Calculated properties

formula, symmetry, system, experiment, method, remark, result
TiN, Fm-3m, "(113) surface plane, unreconstructed step vicinal to Ti-terminated (111), second-lowest-energy edge termination in PBEsol at midway chemical potentials, least-coordinated atom Ti with 3 neighbours, 0.33 excess N per step period relative to bulk and terraces", TiN (Fm-3m): work function = 4.7 eV, r2SCAN+rVV10 on rescaled PBEsol geometries, "not checked against measurements; run without spin, though a magnetic state lies lower", WF 3.50 eV
Ir, Fm-3m, "(111) cleavage through a layer of substitutional Se on Ir sites, selenium sheet concentration 3.91/nm², equivalent to 1 in every 4 primitive planar cells, neutral supercell, split at an interlayer distance of 2.22 Å and then relaxed, Se on the exposed face", -, r2SCAN meta-GGA, -, WF (of the face with Se) 5.10 eV
W, Im-3m, "(322) surface plane, unreconstructed (211) vicinal", W (Im-3m): work function = 4.5 eV (bulk metal), DFT (PBEsol), not checked against measurements, WF 4.26 eV
Pt, Fm-3m, "(553) surface plane, unreconstructed (111) vicinal", "Pt (fcc, Fm-3m): work function = 5.65 eV (polycrystal)", DFT (PBEsol), not checked against measurements, WF 5.60 eV
Ni, Fm-3m, "(11 -1 1) face, unreconstructed (100) vicinal", -, DFT (PBEsol), not checked against measurements, WF 4.97 eV